ZrW2N3 [R32] | HSE06 (remark: doubtful: it includes the strain energy of another functional's geometry) | formation energy -0.67 eV/atom
CuInSi2O6 [R32] | HSE06 (remark: doubtful) | theoretical smallest direct gap 1.762 eV
thortveitite-type In2Si2O7 | HSE06 | formation energy -2.40 eV/atom
ordered InP0.6As0.2Sb0.2 [R3m] | PET-MAD-S 1.6 (machine-learned potential) | bulk modulus 58 GPa
HfTi2Au [P4/mmm] | HSE06 | lowest optical phonon at the zone centre (negative if imaginary) 69.33 cm⁻¹
Lu2GeMoO8 [I-4] | r²SCAN | volume 11.4 Å³/atom
CsK2InCl6 [R3], +2% (0001) biaxial strain | r²SCAN | lowest optical phonon at the zone centre (negative if imaginary) 39.62 cm⁻¹ | mean electronic relative permittivity 2.389 | long-wavelength refractive index (mean over directions) 1.546 | birefringence (extraordinary less ordinary index) -0.009
CaVZnF6 [P312], +3.6% (0001) biaxial strain | GGA-PBEsol | lowest optical phonon at the zone centre (negative if imaginary) 104.6 cm⁻¹